Simulation summary

reaction Ru(cyclo[CH2CHCHCHCHCH])* → Ru* + cyclo[CH2CHCHCHCHCH]* on Ru(0001) precovered with 9.8 O per nm², simulation cell of 1.02 nm² in the surface plane by r2SCAN+rVV10//rev-vdW-DF2 (remark: the same calculation in rev-vdW-DF2 missed its lab check on clean surfaces' barriers; the barrier may be too high, as the path starts above the reactants' lowest state; the layer rearranges into a higher form than its reference, and a lower one may exist; the clean surface's value is doubtful; DFT didn't follow the whole path; it binds differently on the clean surface) -> change in transition-state energy from the clean surface, with both energies relative to the gas 2.40 eV